DFT results

Within DFT-r2SCAN, the (10-11) surface of Na6LaSb3 in R-3m (remark: perhaps lowered by a distortion) is found to have a γ$_{surf}$ of 0.49 J m-2.
The (100) surface of Sr7LaO8 in Fm-3m was studied in r2SCAN+rVV10, where its γ$_{surf}$ equals 0.62 J m-2.
Within DFT-r2SCAN, the (10-11) surface of CoAlSi6 in R-3 (no spin) is found to have a γ$_{surf}$ of 1.31 J m-2.
Within r2SCAN+rVV10, Ge$_3$SiS$_8$ (100) in I$\bar{4}$ is found to have a γ$_{surf}$ of 0.59 J m-2.
KBaHfWO$_6$ (100) in F$\bar{4}$3m was studied in r2SCAN+rVV10, where its γ$_{surf}$ equals 1.37 J m-2.
Tl$_3$IO$_6$ (0001) in R3 was studied in DFT-r2SCAN, where its γ$_{surf}$ equals 0.05 J m-2.
Within DFT-r2SCAN, Ti$_3$ON (103) in Imm2 is found to have a γ$_{surf}$ of 1.60 J m-2.
Within r2SCAN+rVV10, In$_2$SeS$_2$ (211) in I4$_1$md (remark: perhaps lowered by a distortion) is found to have a γ$_{surf}$ of 0.56 J m-2.
Within DFT-r2SCAN, Nb$_2$Ni (301) in I4/mcm (no spin) is found to have a γ$_{surf}$ of 2.70 J m-2.
Within DFT-r2SCAN, full-Heusler Co$_2$FeGa (331) is found to have a γ$_{surf}$ of 2.45 J m-2.
The (110) surface of ZnGa2O4 in P4122 was studied in DFT-r2SCAN, where its γ$_{surf}$ equals 1.23 J m-2.
Within DFT-r2SCAN, ZnGa$_2$SnN$_4$ (111) in P$\bar{4}$2m (remark: may be polar) is found to have a γ$_{surf}$ of 1.87 J m-2.
Pt$_3$Al$_4$Si$_4$ (051) in Ibam was studied in DFT-r2SCAN, where its γ$_{surf}$ equals 1.13 J m-2.
Y$_8$Pt$_8$O$_{27}$ (010) in Pmm2 was studied in DFT-r2SCAN, where its γ$_{surf}$ equals 1.80 J m-2.
Within DFT-r2SCAN, the (211) surface of ErHf3Ru4 in Im-3m is found to have a γ$_{surf}$ of 2.56 J m-2.
Within DFT-r2SCAN, Y$_2$Os$_3$In (0001) in R$\bar{3}$m is found to have a γ$_{surf}$ of 1.18 J m-2.
Within DFT-r2SCAN, Li$_2$Rh$_3$Si$_5$ (101) in Ibam is found to have a γ$_{surf}$ of 1.24 J m-2.
Within DFT-r2SCAN, YHfONS (01$\bar{1}$1) in P3m1 is found to have a γ$_{surf}$ of 1.01 J m-2.
InGaSe$_2$ (0001) in P6$_3$mc was studied in r2SCAN+rVV10, where its γ$_{surf}$ equals 0.13 J m-2.
Ba$_4$HfAs$_4$ (100) in P$\bar{4}$3n was studied in r2SCAN+rVV10 (remark: may be polar), where its γ$_{surf}$ equals 0.70 J m-2.
The (130) surface of Cs6SBr in C2/m was studied in r2SCAN+rVV10, where its γ$_{surf}$ equals 0.14 J m-2.
Within r2SCAN+rVV10, the (001) surface of TlHg2Cl5 in P21/m is found to have a γ$_{surf}$ of 0.22 J m-2.
Within DFT-r2SCAN, Ca$_2$YN$_2$ (0001) in R$\bar{3}$m is found to have a γ$_{surf}$ of 0.54 J m-2.
Within DFT-r2SCAN, WO$_3$ (011) in P2$_1$/c is found to have a γ$_{surf}$ of 0.47 J m-2.